Al2 As5 In3 (space group #160) | HSE06 | theoretical smallest direct gap 1.111 eV | median energy of the optical transitions 4.593 eV
Sr2TeSeV4O16 (space group C2/m), at 1.5 GPa | PBEsol (remark: doubtful) | hole mass (harmonic mean over directions) 2.548 m_e
Cr1 N6 Zr5 (space group #12) | r²SCAN (remark: not the ground state; doubtful: it includes the strain energy of another functional's geometry) | formation energy -1.73 eV per atom
Mo3InO9 (space group P6mm) | PBEsol | density of states within about 0.4 eV of the Fermi level 0.333 states/eV per atom | spin polarisation near the Fermi level 11.27 % | largest spin moment on one atom 0.167 μB
La3PdNi2 (space group P4/mmm) | PBEsol+DMFT | largest lasting moment of a d shell in the paramagnet 0.079 μB | largest instantaneous moment of a d shell 1.022 μB | mass enhancement of the quasiparticles 1.153
Co1 Cu3 Pt4 (space group #139) | SOGGA | volume 13.1 Å³ per atom
orthorhombic BeSiN2 | r²SCAN | lattice constant a 4.973 Å | lattice constant b 5.746 Å | lattice constant c 4.676 Å | density 3.236 g/cm³ | mean distance to the nearest neighbour 1.743 Å; vs measured: a = 2.869, c = 4.668 Å (mean value; basic cell, superstructure ignored, on the paper's own axes), density 3.24 g/cm³ (298 K, X-ray)
Al2 As3 In2 N1 (space group #115) | HSE06 (remark: doubtful: it includes the strain energy of another functional's geometry) | formation energy -0.29 eV per atom
C26H8I2F14N2O4 (space group #2) | optB88-vdW (remark: doubtful) | hole mass (harmonic mean over directions) 4.821 m_e
Ag1 Ho1 O2 (space group #166) | LDA (remark: not the ground state) | theoretical band gap 0.00 eV
F6 Fe1 Ge2 (space group #2), (001)-plane biaxial strain: -3% | LDA+U | largest spin moment on one atom 3.636 μB
B2 O6 Sn1 V1 (space group #148), -1.6% uniaxial deformation along [0001] | PBEsol | density of states within about 0.2 eV of the Fermi level 0.504 states/eV per atom | spin polarisation near the Fermi level 100 % | largest spin moment on one atom 0.849 μB | energy relative to the unstrained cell 0.692 meV/atom | uniaxial stress, positive in tension -1.287 GPa
Al1 Ga2 P3 (space group #8), under 1 GPa | WC | volume 20.3 Å³ per atom
FeRu4In5 (space group P4/mmm), at 2.5 GPa | PBEsol | change in volume -1.436 %
Ge6 Pd7 Zr4 (space group #229) | optB86b-vdW | density of states within about 0.4 eV of the Fermi level 0.678 states/eV per atom
Ba3 O1 Sc1 (space group #221) | PBEsol | theoretical band gap 0.00 eV